First-principles data

transition-state theory on r2SCAN+rVV10 run on clean TiN(100) surface, reaction [C6H6N]* + InCp → C5H5* + [C6H6N]In (InCp = (cyclopentadienyl)indium) at a full inhibitor layer of aniline (bound by aniline → C6H6N* + ½ H2; 4.5 per nm²), A = 1.78 nm², P = 10 Pa (remark: not checked against measurements; from a constrained structure, not a true saddle; with estimated vibrations) finished: log10 of the probability of reaction per gas-surface collision at 250 °C = -40.1
transition-state theory on rev-vdW-DF2//r2SCAN+rVV10 run on bare Mo(110), reaction MoCl5 → MoCl4* + Cl* at a full inhibitor layer of pinacolborane (bound by HBpin → BC6H12O2* + ½ H2; 2.6 per nm²), 1.54 nm² cell, gas at 10 Pa (remark: not checked against measurements; each molecule is taken to wait as the bound ion; from a constrained structure, not a true saddle; the top may be a constrained point on the way into the layer; with estimated vibrations) finished: log10 of the probability of reaction per gas-surface collision at 400 °C = -5.6
transition-state theory on rev-vdW-DF2//r2SCAN+rVV10 run on amorphous SiO2 with 4.1×10¹⁴ OH/cm², reaction O-H* + Ru(acac)3 → O-Ru(acac)2* + Hacac (Ru(acac)3 = tris(acetylacetonato)ruthenium) at a full inhibitor layer of acetic acid (bound by AcOH + OH* → C2H3O2* + H2O; 3.4 per nm²), less one molecule per cell,, A = 1.45 nm², P = 10 Pa (remark: not checked against measurements; from a constrained structure, not a true saddle; one patch of a glass that a learned potential made; the slab has a lower form; the top may be a constrained point on the way into the layer; with estimated vibrations) finished: log10 of the probability of reaction per gas-surface collision at 250 °C = -16.6
transition-state theory on r2SCAN+rVV10 run on bare (110) face of tungsten, reaction Mo(MeCp)(CO)2(NO) → O* + C8H7MoNO2* (Mo(MeCp)(CO)2(NO) = dicarbonyl(methylcyclopentadienyl)(nitrosyl)molybdenum) at a full inhibitor layer of aniline (bound by aniline → C6H6N* + ½ H2; 2.7 per nm²), less one molecule per cell,, A = 1.48 nm², P = 10 Pa (remark: not checked against measurements; an upper limit; with estimated vibrations) finished: log10 of the probability of reaction per gas-surface collision at 250 °C = 0.0
transition-state theory on rev-vdW-DF2//r2SCAN+rVV10 run on bare (111) face of copper, reaction [C6H5N]H* + Cu(hfac)2 → [C6H5N]Cu(hfac)* + Hhfac (Cu(hfac)2 = bis(hexafluoroacetylacetonato)copper) at a full inhibitor layer of aniline (bound by aniline → C6H6N* + ½ H2; 5.4 per nm²), A = 1.48 nm², P = 10 Pa (remark: not checked against measurements; a lower path may exist; from a constrained structure, not a true saddle; with estimated vibrations) finished: log10 of the probability of reaction per gas-surface collision at 250 °C = -54.9